First-principles data

| Formula | Space group | Case | Functional | Remark | Result |
|---|---|---|---|---|---|
| orthorhombic intermetallic SrMgZn2 | Amm2, no. 38 | - | GGA-PBEsol | - | cell volume per atom 24.1 A^3/atom |
| SrCdO2 | R-3m | - | mBJ | - | electron effective mass 0.38 m0 |
| cubic Au3VTe4 (gold vanadium telluride) | P-43m, no. 215 | - | LDA | - | elastic constant C44 14.59 GPa; ν_H 0.291; longitudinal sound velocity v_l (polycrystalline) 2.458 km s⁻¹; polycrystalline shear wave velocity 1.335 km s⁻¹; elastic Debye temperature θ_D 145.6 K |
| monoclinic Fe4Ga4SiGe | C2/m, no. 12 | - | r²SCAN | not the ground state; doubtful: the reference from which the result counts may be unsound | mixing energy relative to Fe2Ga2Ge and Fe2Ga2Si in the P-3m1 structure -47.36 meV per atom |
| monoclinic Hf3TaS6TeSe | Cm, no. 8 | - | optB88-vdW | - | heat of formation -1.54 eV/atom |
| BaCaHgF6 | Imm2 | - | GGA-PBEsol | - | shear modulus (VRH average) 17.08 GPa; isotropic Young's modulus in the Voigt–Reuss–Hill (VRH) scheme 47.79 GPa; ν_H 0.399; longitudinal sound velocity v_l (polycrystalline) 4.169 km s⁻¹; polycrystalline shear wave velocity 1.708 km s⁻¹ |
| K2AuLiS2 | C2/m | - | r²SCAN | - | lowest optical phonon frequency at Γ (imaginary shown as negative) 11.49 cm^-1; ε_∞ (isotropic average) 3.430; directionally averaged long-wavelength refractive index 1.852 |
| cubic ordered MgTe0.25Se0.75 | Pm-3m, no. 221 | (111) biaxial strain, ε = -1% | TASK | - | calculated lowest direct band-gap energy E_dir 3.339 eV |
| orthorhombic CsSrBr3 (cesium strontium bromide) | Pnma, no. 62 | - | GGA-PBEsol | without LO-TO splitting | highest-frequency Γ mode without LO–TO splitting 178 cm^-1 |
| tetragonal Hf4SiP | I422, no. 97 | - | GGA-PBEsol | - | room-temperature resistivity 18.7 μΩ cm |
| tetragonal Mg4Sb2O | I4/mmm, no. 139 | - | r²SCAN | - | calculated bandgap energy 0.61 eV |
| orthorhombic BaCaZnP2 (barium calcium zinc phosphide) | Cmc21, no. 36 | - | GGA-PBEsol | - | cell volume per atom 24.0 A^3/atom |